Calculated properties

According to DFT (r2SCAN), Zr3SbN (Cmcm) has an unscreened plasma frequency ωp from the r²SCAN functional of 2.83 eV, a line resistivity at 8 nm linewidth and 300 K (square cross-section, r2SCAN) of 64.5 micro-ohm cm, an electrical resistivity due to phonon scattering at 77 K, calculated with Ziman's formula and the r2SCAN functional of 8.20 micro-ohm cm, a τ_Drude(300 K) of 10.5 fs, a r2SCAN relative temperature coefficient of the electron-phonon resistivity, d(ln ρ)/dT, at 300 K of 0.379 % per K and a ρ_max/ρ_min over crystal directions in r2SCAN of 2.21.